HSE06+D3(BJ) gives a Se substitutional on O (2-fold site) in CuSO₃ in C2/m (1 in every 18 substituted) (remark: doubtful: it includes the strain energy of another functional's geometry) a substitution energy E_sub of 2.56 eV.
LDA predicts that a C substitutional on S (site 1 of 3) in GeS₂ in Fdd2 (1 in every 24 substituted) (remark: doubtful: it includes the strain energy of another functional's geometry) has a substitution energy E_sub of 5.49 eV.